Computed values

1. gas-phase reaction SnH3(NHMe) → SnH3 + NHMe: PBE0-D3(BJ) interatomic distance from tin to the nitrogen atom of the leaving ligand in the reactant 2.030 Å, total WMBO to the leaving ligand 0.85, compliance-based force constant of the bond that breaks 264 N/m, Σq_Bader over the atoms of the leaving ligand, reactant state -0.53 e, vertical bond dissociation energy, electronic energy only 282 kJ/mol